We ran CCSD(T)//PBE0-D3(BJ) on the gas-phase reaction AlMe2(NCO) → AlMe2 + NCO (remark: not checked against measurements) and found that its bond dissociation enthalpy at 298 K is 528.9 kJ mol⁻¹. When the gas-phase reaction SnH3Br → SnH3 + Br is calculated with ωB97M-V//PBE0-D3(BJ), the bond dissociation enthalpy at 298 K is 324.7 kJ mol⁻¹, the ΔGr at 298 K and 1 bar is 287 kJ mol⁻¹, the ΔGr at 500 K and 1 bar is 261 kJ mol⁻¹ and the ΔGr at 700 K and 1 bar is 235 kJ mol⁻¹. When the gas-phase reaction SnMe3Cl → SnMe3 + Cl is calculated with ωB97M(2)//PBE0-D3(BJ), the bond dissociation enthalpy at 298 K is 417.3 kJ mol⁻¹. When the gas-phase reaction WF6(PH3) → WF6 + PH3 is calculated with ωB97M-V//PBE0-D3(BJ) (remark: this method missed its lab check; a ligand is only loosely held), the bond dissociation enthalpy at 298 K is 0.2 kJ mol⁻¹, the ΔGr at 298 K and 1 bar is -23 kJ mol⁻¹, the ΔGr at 500 K and 1 bar is -44 kJ mol⁻¹ and the ΔGr at 700 K and 1 bar is -65 kJ mol⁻¹. We ran CCSD(T)//PBE0-D3(BJ) on the gas-phase reaction MoCl5(NiPr2) → MoCl5 + NiPr2 (remark: not checked against measurements) and found that its bond dissociation enthalpy at 298 K is 139.5 kJ mol⁻¹. When the gas-phase reaction SeClI → SeCl + I is calculated with CCSD(T)//PBE0-D3(BJ) (remark: spin-orbit coupling is treated only roughly), the bond dissociation enthalpy at 298 K is 153.1 kJ mol⁻¹. We ran r2SCAN-D4//PBE0-D3(BJ) on the gas-phase reaction HfCl3(OEt) → HfCl2(OEt) + Cl (remark: not checked against measurements) and found that its bond dissociation enthalpy at 298 K is 510.5 kJ mol⁻¹. When the gas-phase reaction AsEt → As + Et is calculated with CCSD(T)//PBE0-D3(BJ), the bond dissociation enthalpy at 298 K is 214.1 kJ mol⁻¹. When the gas-phase reaction GeCl3(iPr-amd) → GeCl3 + iPr-amd (iPr-amd: N,N'-diisopropylacetamidinato) is calculated with ωB97M-V//PBE0-D3(BJ) (remark: not checked against measurements), the bond dissociation enthalpy at 298 K is 319.6 kJ mol⁻¹, the ΔGr at 298 K and 1 bar is 256 kJ mol⁻¹, the ΔGr at 500 K and 1 bar is 211 kJ mol⁻¹ and the ΔGr at 700 K and 1 bar is 167 kJ mol⁻¹. We ran CCSD(T)//PBE0-D3(BJ) on the gas-phase reaction TaCl4(OPh) → TaCl4 + OPh (remark: not checked against measurements) and found that its bond dissociation enthalpy at 298 K is 322.9 kJ mol⁻¹. When the gas-phase reaction Mo(PhEt)(CO)3 → Mo(PhEt)(CO)2 + CO (PhEt: ethylbenzene) is calculated with r2SCAN-D4//PBE0-D3(BJ) (remark: this method missed its lab check), the bond dissociation enthalpy at 298 K is 244.1 kJ mol⁻¹. When the gas-phase reaction TiBr4 → TiBr3 + Br is calculated with PBE0-D3(BJ), the bond dissociation enthalpy at 298 K is 302.8 kJ mol⁻¹ and the ΔS_rxn at 298 K and 1 bar is 150 J/(mol K). We ran PBE0-D3(BJ) on the gas-phase reaction SiCp(OMe)3 → SiCp(OMe)2 + OMe (remark: not checked against measurements) and found that its bond dissociation enthalpy at 298 K is 476.0 kJ mol⁻¹ and its ΔS_rxn at 298 K and 1 bar is 181 J/(mol K). When the gas-phase reaction ZrI(OMe)3 → ZrI(OMe)2 + OMe is calculated with CCSD(T)//PBE0-D3(BJ) (remark: not checked against measurements), the bond dissociation enthalpy at 298 K is 479.9 kJ mol⁻¹. We ran PBE0-D3(BJ) on the gas-phase reaction NbCl4(OMe) → NbCl4 + OMe (remark: not checked against measurements) and found that its bond dissociation enthalpy at 298 K is 303.6 kJ mol⁻¹ and its ΔS_rxn at 298 K and 1 bar is 172 J/(mol K). We ran PBE0-D3(BJ) on the gas-phase reaction TiCp2(NEt2)2 → TiCp2(NEt2) + NEt2 (remark: not checked against measurements) and found that its bond dissociation enthalpy at 298 K is 147.9 kJ mol⁻¹ and its ΔS_rxn at 298 K and 1 bar is 224 J/(mol K). When the gas-phase reaction PMe2(NH2) → PMe2 + NH2 is calculated with PBE0-D3(BJ) (remark: not checked against measurements), the bond dissociation enthalpy at 298 K is 329.0 kJ mol⁻¹ and the ΔS_rxn at 298 K and 1 bar is 160 J/(mol K). We ran ωB97M(2)//PBE0-D3(BJ) on the gas-phase reaction Ni(CO)3(N2) → Ni(CO)3 + N2 (remark: this method missed its lab check) and found that its bond dissociation enthalpy at 298 K is 71.3 kJ mol⁻¹. When the gas-phase reaction TiCl3(NHtBu) → TiCl3 + NHtBu is calculated with CCSD(T)//PBE0-D3(BJ) (remark: not checked against measurements), the bond dissociation enthalpy at 298 K is 340.9 kJ mol⁻¹. We ran CCSD(T)//PBE0-D3(BJ) on the gas-phase reaction HfCp2Cl2 → HfCpCl2 + Cp (remark: not checked against measurements) and found that its bond dissociation enthalpy at 298 K is 390.3 kJ mol⁻¹. We ran PBE0-D3(BJ) on the gas-phase reaction W(C2Me2)(CO)5 → W(C2Me2)(CO)4 + CO (C2Me2: 2-butyne) (remark: this method missed its lab check) and found that its bond dissociation enthalpy at 298 K is 84.5 kJ mol⁻¹ and its ΔS_rxn at 298 K and 1 bar is 144 J/(mol K). We ran ωB97M-V//PBE0-D3(BJ) in PySCF on the gas-phase reaction AlMe2(NHEt) → AlMe2 + NHEt (remark: not checked against measurements) and found that its bond dissociation enthalpy at 298 K is 432.6 kJ mol⁻¹. We ran PBE0-D3(BJ) on the gas-phase reaction BiH2(CF3) → BiH2 + CF3 (remark: not checked against measurements) and found that its bond dissociation enthalpy at 298 K is 193.7 kJ mol⁻¹ and its ΔS_rxn at 298 K and 1 bar is 157 J/(mol K). When the gas-phase reaction HfCl3(SH) → HfCl3 + SH is calculated with ωB97M-V//PBE0-D3(BJ) (remark: not checked against measurements), the bond dissociation enthalpy at 298 K is 386.4 kJ mol⁻¹, the ΔGr at 298 K and 1 bar is 346 kJ mol⁻¹, the ΔGr at 500 K and 1 bar is 317 kJ mol⁻¹ and the ΔGr at 700 K and 1 bar is 290 kJ mol⁻¹.